First-principles data

formula & case & theory & mean length of the C-Ti bonds to the surface [Å] & mean length of the O-Ti bonds to the surface [Å] & mean Bader charge of a molecule's largest adsorbed fragment [e] & change in the cell's dipole moment from the uninhibited surface (positive if its positive end points outward) [e Å] \\
\hline
pristine (100) surface of TiN & inhibitor layer of butanal (bound by butanal → C4H7O* + ½ H2), 1.78 nm² surface unit cell, packing density 0.6 molecules/nm² & r²SCAN+rVV10 & 2.63 & 1.99 & -0.69 & -0.22 \\